{"formula": "hydroxylated monoclinic HfO2(-111), with 2.3 terminal OH and 2.3 bridging OH per nm²", "case": "surface Hf atom (bonded to 6 O, and to O of the adsorbate; 2.0 Å below the adsorbate-free surface's top heavy atom) beside the adsorbed product of the step O-HfI3* + H2O → O-HfI2(OH)* + HI (earlier: HfI4 binds at O-H and loses I as HI), coverage 0.76 per nm²", "xc": "PBEsol ΔSCF on r2SCAN+rVV10 geometries", "remark": "its lab check passed, but had no case like this; the product may have lower forms; less sure for a transition metal in a compound", "core-level Hf 4f7/2 binding-energy shift (relative to the substrate's own line) [eV]": 0.07}